[HSE12s] monoclinic In3GaAs2PSb (space group Cm, monoclinic): volume per atom = 27.5 Å³ per atom
[GAM] RbAgTe (space group P63/mmc): bulk elastic modulus = 19 GPa
[r2SCAN] hexagonal CuAgLa2Si2 (space group P-6m2, hexagonal) (remark: doubtful): basal-plane resistivity due to electron-phonon scattering at room temperature = 42.30 μΩ-cm, c-axis ρe-ph at room temperature = 388.5 μΩ-cm, electron-phonon mass enhancement parameter λ = 0.244, mean free path of electrons at room temperature = 9.994 nm
[PET-OMAD-S (machine-learned potential)] bromellite (BeO), -0.75% axial strain in the [0001] direction: strain-induced change in total energy = 0.550 meV per atom, σ (uniaxial, tension positive) = -3.422 GPa
[r2SCAN] In2Al4P3As3 (space group P3m1): calculated Eg (direct) = 1.980 eV
[BEEF-vdW] orthorhombic AgIrCaBaN (space group Imma, orthorhombic), biaxial ε∥ = -0.5%, (001) plane: N(E) within ~0.2 eV of EF = 0.444 states/eV per atom, strain-induced change in total energy = 0.666 meV per atom, mean in-plane stress (negative in compression) = -0.911 GPa
[GFN1-xTB (tight binding)] tetragonal ordered PbSe0.5Te0.5 (space group P4/nmm, tetragonal), biaxial ε∥ = +1.6%, (001) plane: volume per atom = 29.1 Å³ per atom
[HSE06] monoclinic WZnO4 (space group P2/c, monoclinic), -2.4% axial strain in the [001] direction: calculated band gap = 4.40 eV